Computed values

formula  space group  method  formation energy [eV per atom]
orthorhombic ordered TiGe0.5Si0.5  #51  r²SCAN+rVV10  -0.46
trigonal MgRh2ZnGa2  #164  r²SCAN+SOC  -0.50
monoclinic Al2TeS4  #12  r²SCAN+D3(BJ)-ATM+SOC  -0.90
tetragonal SrRhGe3  #107  vdW-DF2  -0.50
Ca2GaAl  R3m  HSE06+D3(BJ)  -0.28
tetragonal YAlO2S  #99  DFT (LDA)  -3.10
triclinic ZnCd3As4P4  #1  DFT-PBEsol  -0.06
tetragonal Rb2SrIn  #123  DFT-HSE06  0.19
LiBa2TiO6  Fm-3m  DFT-PBEsol  -2.27
orthorhombic PdRh3Co6  #38  DFT-PBEsol  0.08
monoclinic MoPAs  #12  DFT-HSE06  -0.46
PbZnTe2  P-4m2  MACE-MPA-0 (machine-learned potential)  -0.32